Calculated properties

InSb (F-43m) with Cd on 3.12% of the In sites (4.5×10²⁰ cm⁻³), periodic array of neutral dopants, at the undoped r2SCAN+rVV10 lattice, no spin-orbit coupling by LAK on r²SCAN geometries (remark: not checked against measurements) => no. of itinerant holes per dopant atom 1
F-43m AlP host with carbon incorporated at 1.56% of the phosphorus lattice positions (3.8×10²⁰ cm⁻³), non-SOC calculation, ordered array of neutral impurities, host at its undoped r2SCAN lattice constants by TASK on r²SCAN geometries (remark: not checked against measurements) => no. of itinerant holes per dopant atom 1
crystalline BAs (F-43m) containing 3.12 Si_As impurities per hundred As sites (1.1×10²¹ cm⁻³), non-SOC calculation, ordered array of neutral impurities, host at its undoped r2SCAN lattice constants by r²SCAN (remark: not checked against measurements) => no. of itinerant holes per dopant atom 1
crystalline BP (F-43m) containing 6.25 Si_P impurities per hundred P sites (2.7×10²¹ cm⁻³), non-SOC calculation, ordered array of neutral impurities, host at its undoped r2SCAN lattice constants by LAK on r²SCAN geometries (remark: not checked against measurements) => no. of itinerant holes per dopant atom 1
Be-doped Ge (Fd-3m, 3.12 at.% substitutional Be, 1.4×10²¹ cm⁻³), neutral dopants in a periodic supercell, undoped r2SCAN lattice parameters, without SOC, CBM taken at L by HSE06 on r²SCAN geometries (remark: not checked against measurements) => no. of itinerant holes per dopant atom 2
2H-MoS2 (P63/mmc) with As on 1.56% of the S sites (5.8×10²⁰ cm⁻³), bulk layered crystal, periodic array of neutral dopants, at the undoped r2SCAN+rVV10 lattice, no spin-orbit coupling by HSE06 on r²SCAN+rVV10 geometries (remark: not checked against measurements) => no. of itinerant holes per dopant atom 1, theoretical undoped host band gap 1.489 eV
Zn-doped Si (Fd-3m, 7.7×10²⁰ cm⁻³, 1.56 at.% substitutional Zn), non-SOC calculation, ordered array of neutral impurities, host at its undoped r2SCAN lattice constants by r²SCAN (remark: not checked against measurements; one dopant per cell can't show mixed charge states) => no. of itinerant holes per dopant atom 2